compound & symmetry & theory & λe-ph \\
\hline
MgPdIn4 & #140 & linear response in r²SCAN & 0.53 \\